Simulation summary

Compound	Symmetry	System	Method	Remark	Result
TiV3Al2C2	P3m1	neutral Al-on-Ti antisite, 32-atom cell, from the pure elements	r2SCAN+rVV10	-	defect formation energy 1.75 eV
Si3Ge5	P-43m	-	LDA	-	E_form 0.02 eV/atom
rhombohedral Zn2SnGeO6	No. 146	oxygen-site nitrogen (4-fold site), 1 in 24	PBE	-	substitution energy 4.41 eV
monoclinic Ti3NiSi4	No. 6	-	r2SCAN	-	density of states N(E) averaged over approximately EF ± 0.4 eV 0.535 states/eV per atom
orthorhombic Mo2SeTe3	No. 31	2D sheet, 1 layer	rev-vdW-DF2	-	computed direct gap Eg,dir 1.145 eV
TiFe	-	(110)-cut slab, about 8 Å thick, with Ru for the outermost Fe	PBEsol	-	density of states N(E) averaged over approximately EF ± 0.2 eV 0.737 states/eV per atom
monoclinic SnGe3Te4	No. 8	neutral interstitial germanium, 24-atom cell, from the pure elements	r2SCAN	doubtful: it includes the strain energy of another functional's geometry	defect formation energy 2.74 eV
monoclinic SnGe2SiO8	No. 6	-	BLYP	-	mh* (harmonic average over directions) 1.404 m0